Computed values

According to LDA, Re<sub>2</sub>S<sub>3</sub>Te (Pmn2<sub>1</sub>) (remark: doubtful: it includes the strain energy of another functional's geometry) has a formation energy of -0.29 eV/atom.